DFT results

r²SCAN with HSE06 band edges gives a F-on-Te antisite in tetragonal Sr<sub>2</sub>TeF<sub>2</sub> [I4/mmm, no. 139] a number of unpaired electrons in the +1 charge state of 0.00, a number of unpaired electrons in the 0 charge state of 1 and a number of unpaired electrons in the -1 charge state of 0.00.